Calculated properties

C6H18B3Cl6N3Pb3 in No. 161
functional: rVV10
bulk modulus B: 15 GPa

MgTe6Zn5 in No. 156
functional: PBEsol
bulk modulus B: 47 GPa

L12 Ni3Pt in No. 221
functional: SevenNet-l3i5 (machine-learned potential)
bulk modulus B: 212 GPa

CoCuRhTi in No. 47
functional: MACE-MPA-0 (machine-learned potential)
bulk modulus B: 199 GPa

Al13C2 in No. 166
functional: HSE06
bulk modulus B: 72 GPa

CsLaS2 in No. 194
functional: r2SCAN
bulk modulus B: 39 GPa

Mg3HgS3Se in Amm2, on the lattice of Cd3HgS3Se
functional: r2SCAN
bulk modulus B: 39 GPa

NaLi2Rh3Te6 in R-3
functional: PBEsol
bulk modulus B: 46 GPa

Sc4RuIr in I422, at 4 GPa
functional: PBEsol
bulk modulus B: 123 GPa

Hf2MnRh in P4/mmm
functional: r2SCAN
bulk modulus B: 190 GPa

Cr4MoTa5 in No. 123, cell parameters taken from Ta5W4Mo
functional: r2SCAN
bulk modulus B: 148 GPa

ScPtAgAl in F-43m
functional: PBEsol
bulk modulus B: 141 GPa

V8W in I4/mmm
functional: PBEsol
bulk modulus B: 209 GPa

AlInPd2Ta2 in No. 115
functional: SevenNet-l3i5 (machine-learned potential)
bulk modulus B: 146 GPa

AlAsSe in P21/m
functional: HSE06+D3
bulk modulus B: 17 GPa

Mg4Bi3SbO14 in C2/m
functional: SevenNet-l3i5 (machine-learned potential)
bulk modulus B: 116 GPa

CoH6LiNa2 in No. 164
functional: LDA
bulk modulus B: 25 GPa

AlHfMgO6Sc in No. 146, cell parameters taken from MgAlGaHfO6
functional: r2SCAN
bulk modulus B: 244 GPa

AgCo7 in No. 187
functional: MACE-MPA-0 (machine-learned potential)
bulk modulus B: 176 GPa

Al3CuPt4 in No. 10, cell parameters taken from Ag4CuAl3
functional: PBEsol
bulk modulus B: 119 GPa

Al2As7B3Ga2 in No. 160
functional: MACE-MPA-0 (machine-learned potential)
bulk modulus B: 73 GPa

AuNi4Pt5 in No. 123
functional: EAM (force field)
bulk modulus B: 209 GPa

BaCaZn2 in No. 160
functional: PBEsol
bulk modulus B: 20 GPa

CrNi6P in No. 123
functional: MACE-MPA-0 (machine-learned potential)
bulk modulus B: 203 GPa